Calculations on the (100) Ti₄Nb₄Ir surface [I4/mmm] (film 9.6 angstroms in thickness) with HSEsol yield an electronic density of states near the Fermi level (within about 0.2 eV) of 0.688 states/eV per atom.
With HSEsol, we obtain for the (110) surface of NiB [I41/amd] (6.2 Å film) an electronic density of states near the Fermi level (within about 0.2 eV) of 0.255 states/eV per atom.